one K atom on free-standing monolayer 1H-MoS2 with a vacancy of one Mo and all its six S neighbours by RPBE on r2SCAN+rVV10 geometries (remark: the same calculation in r2SCAN+rVV10 missed its lab check; the empty opening is metastable) -> binding energy (at its deepest site, against the free atom, positive if bound) 2.91 eV, energy relative to the free atom (at the transition state for passing through) -1.17 eV, energy relative to an adatom on the pristine sheet (at its deepest site) -1.69 eV, energy relative to an adatom on the pristine sheet (at the transition state for passing through) 0.05 eV